DFT results

LDA run on Ga2NSb [P3m1], +3% shear strain between [1-100] and [0001] finished: shear stress = 0.553 GPa
r2SCAN run on NaGaBi [C2/m, no. 12], +1.2% shear strain between [100] and [010] (remark: doubtful: the cell may not be fully relaxed) finished: shear stress = 0.018 GPa
SCAN run on Ta₂MoO₈ [Cmm2, no. 35], +2.25% shear strain between [010] and [001] finished: shear stress = 0.998 GPa